compound; symmetry; system; theory; remark; longitudinal sound speed in the polycrystalline material [km/s]; S-wave velocity of the polycrystalline material [km/s]; Debye temperature from elastic constants [K]
TaRuAs; F-43m; -; PET-OMat-S (machine-learned potential); -; 4.661; 2.049; 263.8
Al3Ga2N5; Imm2, orthorhombic; -; GGA-PBEsol; -; 8.841; 5.053; 755.5
L12 ZrPt3; Pm-3m; -; PET-OMAD-S (machine-learned potential); -; 4.521; 2.452; 323.7
SnTa5; Cmmm, orthorhombic; -; GGA-PBEsol; -; 4.267; 2.071; 263.9
InB4PSb3As; P1, triclinic; -; PET-OMAD-S (machine-learned potential); -; 5.604; 3.335; 421.4
Y6ZnAg; I4/mmm; -; GGA-PBEsol; -; 4.010; 2.264; 250.2
Eu2GaAl; R3m; -; r2SCAN+D3(BJ); doubtful: it relaxed to a cell whose proportions differ from the given one's by over 8%; 3.135; 1.912; 204.1
CuRhAs; F-43m, cubic; -; PET-OMat-S (machine-learned potential); -; 4.194; 1.243; 168.8
PbAuSb; F-43m, cubic; -; PET-OMat-S (machine-learned potential); -; 2.502; 0.828; 92.28
RhIrTiMg; F-43m, cubic; -; HISS; -; 6.079; 3.553; 484.5
GaAl3Ba2Te8; P-42m, tetragonal; -; GGA-PBEsol; -; 2.953; 1.687; 172.7
Sn2Si2Ge; Cm; -; SevenNet-0 (machine-learned potential); -; 4.099; 1.927; 215.7
VHfB4; Pmmm, orthorhombic; (1,1) superlattice; GGA-PBEsol; -; 8.243; 5.226; 829.8
NiFe2W; P4/mmm, tetragonal; -; GGA-PBEsol; -; 5.607; 3.110; 457.8
Cu4IrNb; F-43m, cubic; -; MACE-MPA-0 (machine-learned potential); -; 5.505; 2.780; 396.0
SrBa2SeO6; Fm-3m, cubic; -; PET-OMAD-S (machine-learned potential); -; 5.532; 3.033; 412.7